Calculated properties

Compound	System	Theory	Remark	Al 2p3/2 binding energy (referenced to the vacuum level of the adsorbate-free surface, calibrated to one measured line) [eV]
monoclinic HfO2 (-111) surface after fluorination (18.3 × 10¹⁴ F atoms/cm²)	Al atom (bonded to 2 C, and to F of the surface) of intact adsorbed AlEt3, θ = 0.76 nm⁻²	PBEsol ΔSCF on r²SCAN+rVV10 geometries	its lab check passed, but had no case like this; the surface is metastable, as it has a lower form; partly dissociated, with a bond stretched by over 18%; its calibration, in a metal, may not carry over; a bond of the surface opens	79.96